{"compound": "ordered Si0.125Ge0.875", "space_group": "P-43m", "system": "(001) biaxial strain, ε = -1%", "method": "DFT-PBE", "density [g/cm³]": 4.838, "mean distance to the nearest neighbour [Å]": 2.448, "shortest distance from Ge to its first shell of neighbours [Å]": 2.431, "longest distance from Ge to its first shell of neighbours [Å]": 2.475}
{"compound": "Ta2TiN3 (tantalum titanium nitride)", "space_group": "P-6", "method": "DFT-PBEsol", "density [g/cm³]": 11.50, "mean distance to the nearest neighbour [Å]": 2.058, "lattice constant a [Å]": 5.136, "lattice constant c [Å]": 2.855, "mean distance from the Ti site to its 6 nearest neighbours [Å]": 2.124}
{"compound": "intermetallic Ag2Hg", "space_group": "P63/mmc", "method": "DFT-PBE", "density [g/cm³]": 11.71, "mean distance to the nearest neighbour [Å]": 2.833, "lattice constant a [Å]": 4.833, "lattice constant c [Å]": 5.838, "shortest distance from Hg to another atom [Å]": 2.790}
{"compound": "ordered Hf0.5Zr0.5O2", "space_group": "C2/m", "method": "DFT-PBE", "density [g/cm³]": 6.391, "mean distance to the nearest neighbour [Å]": 2.077, "lattice constant a [Å]": 11.44, "lattice constant b [Å]": 4.025, "lattice constant c [Å]": 8.050, "β of the conventional cell [°]": 110.6}
{"compound": "ordered Mg0.5Zn0.5O", "space_group": "I-42d", "method": "DFT (LDA)", "density [g/cm³]": 4.216, "mean distance to the nearest neighbour [Å]": 1.923, "lattice constant a [Å]": 7.722, "lattice constant c [Å]": 6.431}
{"compound": "L10 FePd", "system": "collinear AFM, moments changing sign from one (110) plane to the next", "method": "DFT-PBEsol", "density [g/cm³]": 10.15, "mean distance to the nearest neighbour [Å]": 2.623}
{"compound": "RbSn2PCl6", "space_group": "P4/mmm", "method": "DFT-PBEsol", "density [g/cm³]": 3.140, "mean distance to the nearest neighbour [Å]": 2.863, "lattice constant a [Å]": 5.277, "lattice constant c [Å]": 10.76, "mean distance from the Sn site to its 6 nearest neighbours [Å]": 2.665}
{"compound": "intermetallic Cu3Au3Sn2", "space_group": "R-3m", "method": "DFT-PBEsol", "density [g/cm³]": 12.81, "mean distance to the nearest neighbour [Å]": 2.643, "lattice constant a [Å]": 4.524, "lattice constant c [Å]": 22.35, "mean distance from the Cu site to its first shell of neighbours [Å]": 2.789}
{"compound": "Nb", "space_group": "Im-3m", "system": "-1% biaxial strain in the (001) plane", "method": "DFT-PBEsol", "density [g/cm³]": 8.896, "mean distance to the nearest neighbour [Å]": 2.825, "shortest distance from Nb to its first shell of neighbours [Å]": 2.825, "longest distance from Nb to its first shell of neighbours [Å]": 2.825, "strain normal to the (001) plane [%]": 1.164, "observed": "unstrained Nb (Im-3m): density = 8.55 g/cm³ (annealed sheet)"}
{"compound": "RbSrInP2", "space_group": "P-4m2", "method": "DFT-PBEsol", "density [g/cm³]": 3.241, "mean distance to the nearest neighbour [Å]": 2.939, "lattice constant a [Å]": 4.802, "lattice constant c [Å]": 7.772, "mean distance from the Sr site to its 4 nearest neighbours [Å]": 2.826}
{"compound": "intermetallic VMnZnAl9", "space_group": "P-6m2", "method": "DFT-PBE", "density [g/cm³]": 3.621, "mean distance to the nearest neighbour [Å]": 2.637, "lattice constant a [Å]": 8.745, "lattice constant c [Å]": 2.867, "mean distance from the V site to its 11 nearest neighbours [Å]": 2.707}
{"compound": "intermetallic IrCu2", "space_group": "I4/mmm", "method": "DFT-PBEsol", "density [g/cm³]": 14.22, "mean distance to the nearest neighbour [Å]": 2.557, "lattice constant a [Å]": 2.622, "lattice constant c [Å]": 10.85, "mean distance from the Ir site to its 12 nearest neighbours [Å]": 2.622}